Crystal; Symmetry; System; Functional; Remark; Result; experimental value
tetragonal TaNi; P4/nmm; -; HSE06; doubtful: it includes the strain energy of another functional's geometry; E_f -0.25 eV/atom; -
tetragonal tungsten digermanide (WGe2); I4/mmm; zirconium replacing tungsten, sublattice concentration 1/9; r2SCAN+rVV10; -; energy of substitution -1.38 eV; -
tetragonal Pt2AgZn2; P4/mbm; -; LDA; -; D(E) averaged from about 0.2 eV below to about 0.2 eV above EF 0.265 states/eV per atom; -
Mo3S5Te; -; 2D sheet; HSEsol; doubtful; IP 5.66 eV; -
KNCO; R3m; (11-20) surface, 6.2 Å film; HSE06; -; IP 6.34 eV; -
tetragonal yttrium pyrogermanate (Y2Ge2O7); P43212; -; LDA; doubtful: it includes the strain energy of another functional's geometry; E_f -2.95 eV/atom; -
Sr2ZnSb2; Cmc21; -; HSE06; -; computed E_gap 0.94 eV; -
CsCl-type ruthenium aluminide; -; rhenium replacing aluminum, sublattice concentration 1/16; r2SCAN+SOC; -; energy of substitution 0.88 eV; -
BaAl2Sn2; I4/mmm; -; PBEsol; -; E_f -0.32 eV/atom; -
tetragonal HfAgGe2; P4/nmm; (101)-oriented surface, film thickness 10.7 Å; HSE06; doubtful: it includes the strain energy of another functional's geometry; surface formation energy 1.53 J/m²; -
Nb3Si2; P4/mbm; -; BEEF-vdW; -; D(E) averaged from about 0.4 eV below to about 0.4 eV above EF 0.597 states/eV per atom; -
monoclinic MnFeS3; P21/m; -; MACE-MPA-0 (machine-learned potential); -; E_f -0.49 eV/atom; -
monoclinic Ru3Pd3Al2Ga4; C2/m; -; PET-OMAD-S (machine-learned potential); -; "polycrystalline shear wave velocity 2.831 km s⁻¹; Debye temperature from elastic constants 394.3 K"; -
tetragonal SrCa2Au3; P4/mmm; (101)-oriented surface, film thickness 6.9 Å; r2SCAN; -; D(E) averaged from about 0.2 eV below to about 0.2 eV above EF 0.514 states/eV per atom; -
trigonal K3Nb2BiO9; P-3m1; nitrogen replacing oxygen (next to 2 Nb), sublattice concentration 1/18; vdW-DF-cx; -; computed gap between the highest occupied and lowest unoccupied levels 0.000 eV; -
trigonal ordered Sn0.4375Ge0.5625; P3m1; neutral vacant tin site (site 7 of 7), 48-atom host supercell; PBEsol; -; computed gap between the highest occupied and lowest unoccupied levels 0.000 eV; -
HgGaTeI; -; neutral antisite gallium on the tellurium sublattice in a sheet, 36-atom host supercell; r2SCAN; doubtful; electron work function 5.04 eV; -
M-type lutetium tantalate; -; aluminum replacing tantalum, sublattice concentration 1/4; PBEsol; -; "cell spin magnetic moment 2 Bohr magnetons; largest on-site spin moment 0.436 Bohr magnetons"; -
monoclinic Cu2HgSiS2Te2; C2; silver replacing copper, sublattice concentration 1/8; vdW-DF; -; "computed maximum gap around the Fermi energy 0.430 eV; computed gap between the highest occupied and lowest unoccupied levels 0.430 eV"; -
Hf4BN3; Pm-3m; neutral N vacancy, 32-atom cell, from the pure elements; HSE06; doubtful: it includes the strain energy of another functional's geometry; E_f 3.57 eV; -
cubic Ni8CrIn7; Fd-3m; well-separated dopants; r2SCAN; -; "D(E) averaged from about 0.4 eV below to about 0.4 eV above EF 0.517 states/eV per atom; spin polarization near the Fermi level -4.43 %; cell spin magnetic moment 9.088 Bohr magnetons; largest on-site spin moment 3.608 Bohr magnetons"; -
monoclinic BiSbSeTe2; P2/m; -; BLYP+D3; doubtful: it includes the strain energy of another functional's geometry; E_f -0.22 eV/atom; -
hexagonal YPd2Si; P63/mmc; neutral yttrium interstitial, 32-atom host supercell, chemical potentials taken from the elemental phases; r2SCAN+SOC; doubtful: it includes the strain energy of another functional's geometry; E_f 1.65 eV; -
GaP; P42/mnm; (001) surface, 3.8 Å film; HSE06; -; computed E_gap 2.98 eV; bulk GaP (F-43m): band gap 2.26 eV (approximate)